Within r2SCAN with HSE06 band edges, Cu on InP(110) (remark: this method failed a lab check: a barrier's change between two contacts on one III–V crystal; this method failed a lab check: a barrier's change between two nitrides or other such compounds on Si or Ge) is found to have an Ec − EF at the interface of 0.262 eV and an EF − Ev at the interface of 1.07 eV. Measurements on Cu on InP find a Schottky barrier for electrons of 0.52 eV (n-type, Ni/Cu bilayer contact, I-V) and a Schottky barrier for holes of 0.85 eV ((110) face, 300 K, p-type, chemically etched surface, I-V).
Within r2SCAN, Ti2Ta2AlC3 MAX phase is found to have a density of 8.84 g/cm³, an energy of cohesion of 7.29 eV/atom and a DOS at EF of 0.274 per eV per atom.
Within r2SCAN+rVV10, orthorhombic antiperovskite Ba3GeO (010)/tetragonal TeO2 (100) is found to have an interfacial work of separation of 2.30 J m-2, a smallest cross-interface atomic separation of 1.89 Å and an interfacial dipole shift of -2.05 eV.
the Pb–Si (001) interface was studied in r2SCAN, where its interfacial energy σ equals 0.860 J m-2.
Within r2SCAN+rVV10, 3C-Ag (111)/scheelite ZrGeO4 (001) (remark: this method failed a lab check: work of separation) is found to have an interfacial work of separation of 0.612 J m-2.
the Y3Si5–Si (110) interface was studied in r2SCAN, where its interfacial energy σ equals 0.944 J m-2.
body-centered cubic W (110)/fcc Cu (110), lattice match 2 was studied in r2SCAN+rVV10, where its interfacial work of separation equals 4.25 J m-2, its smallest cross-interface atomic separation equals 2.54 Å and its contact potential difference equals 0.528 eV.
monolayer Sb2Te3 on 1T-TaSe2 was studied in r2SCAN+rVV10 with HSE06 band edges (remark: this method failed a lab check: a barrier's change between two contacts, against spectra), where its Ec − EF at the interface equals 0.417 eV and its EF − Ev at the interface equals 0.317 eV.
amorphous Hf0.5Mg0.5O1.09N0.27 on 4H-SiC was studied in r2SCAN (remark: a learned potential made the glass), where its ρ (insulator) equals 6.85 g/cm³ and its optical dielectric constant of the insulator equals 4.06.
Within r2SCAN+rVV10, Cu(001) on Ta2C(01−12) (anti-CdI2 structure) is found to have an interfacial work of separation of 3.54 J m-2, an adhesion energy Wad (capped at twice the metal's surface energy) of 3.54 J m-2, a contact angle of 41.2 ° and an equilibrium interfacial distance d0 of 1.73 Å.
cubic KMgF3 (110) deposited on orthorhombic LaGaO3 (100) was studied in r2SCAN+rVV10 with HSE06 band edges, where its Ev(KMgF3) - Ev(LaGaO3) equals -3.08 eV and its Ec(KMgF3) - Ec(LaGaO3) equals 1.22 eV.
Within r2SCAN+rVV10 with HSE06 band edges, Fm-3m KCl(110) on Fm-3m Mg2Ge(110), fit 2 is found to have an Ev(KCl) - Ev(Mg2Ge) of -5.69 eV and an Ec(KCl) - Ec(Mg2Ge) of 0.480 eV.
trigonal Te (10-10)/cubic ZrO2 (110) was studied in r2SCAN+rVV10, where its interfacial work of separation equals 0.487 J m-2, its smallest cross-interface atomic separation equals 2.43 Å and its interfacial dipole shift equals 0.233 eV.
cubic SrCl2 (110) deposited on rhombohedral KDyS2 (10-14) was studied in r2SCAN+rVV10 with HSE06 band edges (remark: 4f levels left out), where its Ev(SrCl2) - Ev(KDyS2) equals -2.32 eV and its Ec(SrCl2) - Ec(KDyS2) equals 1.17 eV.
Within r2SCAN+rVV10, hexagonal Mg (0001)/rhombohedral Ni3S2 (10-11) is found to have an interfacial work of separation of 1.55 J m-2, a smallest cross-interface atomic separation of 2.43 Å and a contact potential difference of -0.857 eV.
Within r2SCAN+rVV10 with HSE06 band edges, P3221 SiO2(01-11) on Fm-3m CdO(100) is found to have an Ev(SiO2) - Ev(CdO) of -2.06 eV and an Ec(SiO2) - Ec(CdO) of 4.92 eV.